Q: What does r²SCAN+U+rVV10 give for thallium strontium iron chloride (TlSrFeCl₅) (No. 15)?
A: The size of the spin moment per iron atom with spin-orbit interaction included is 3.52 Bohr magnetons and the net spin magnetic moment including spin–orbit interaction is 4.00 μB per formula unit.